Calculated properties

[r²SCAN] Pd2SrSi2 [I4/mmm]: interband contribution to ε2 at 0.5 eV = 57, interband contribution to ε2 at 0.75 eV = 33, interband contribution to ε2 at 1 eV = 20, interband contribution to ε2 at 1.25 eV = 17, interband contribution to ε2 at 1.5 eV = 12, interband contribution to ε2 at 2 eV = 7.5
[r²SCAN] AuSc3C [I4/mcm]: interband contribution to ε2 at 3 eV = 13, interband contribution to ε2 at 5 eV = 11